r2SCAN-D4/SMD//B3LYP-D4 predicts that water attack on the SiN_x model cluster Si(NHSiH₃)₂(NH₂)-NHSiH₃ in the aqueous phase with rupture of the Si–N bond (microsolvated by 3 additional waters, in pure water, associative channel) (remark: this method missed its lab check; ωB97M-V's Si-N barriers are far below those from measured etch rates) has an overall free-energy barrier ΔG‡ (25 °C, largest climb from the reactants or any earlier minimum) of 74.7 kJ/mol and a log10 of the pseudo-first-order Eyring rate constant per bond in s⁻¹ at 25 °C in pure water of -0.3.
r2SCAN-D4/SMD//B3LYP-D4 gives water-induced Ge–O bond scission in aqueous GeCl(OH)₂-OGeH₃ (a molecular model of GeO₂) (microsolvated by 3 additional waters, in pure water, associative channel) (remark: this method missed its lab check) an overall free-energy barrier ΔG‡ (25 °C, largest climb from the reactants or any earlier minimum) of 26.0 kJ/mol and a log10 of the pseudo-first-order Eyring rate constant per bond in s⁻¹ at 25 °C in pure water of 8.2.
PBE0-D3(BJ)/SMD//B3LYP-D4 predicts that Ge–Ge bond rupture on H₂O attack in aqueous medium (germanium represented by the cluster Ge(GeH₃)₂(OH)–GeH₃) (direct mechanism in pure water, no adduct, 3 extra explicit H2O) (remark: this method missed its lab check; rough, as its top isn't a saddle; ωB97M-V's barriers for Ge and SiGe are far above those from measured etch rates) has an overall free-energy barrier ΔG‡ (25 °C, largest climb from the reactants or any earlier minimum) of 145.5 kJ/mol and a log10 of the pseudo-first-order Eyring rate constant per bond in s⁻¹ at 25 °C in pure water of -12.7.
ωB97M-V/C-PCM//B3LYP-D4 predicts that the aqueous cleavage of the Si-O bond of Si(OH)2F-OSiH3 (a cluster model of SiO2) by H2O2 (keeping its O-O bond) (3 further explicit waters, etchant at 1 mol/L, associative path) (remark: this method missed its lab check) has an overall free-energy barrier ΔG‡ (25 °C, largest climb from the reactants or any earlier minimum) of 80.2 kJ/mol and a per-bond log10 TST rate (rate in s⁻¹) for 1 M etchant at T = 25 °C of -1.3.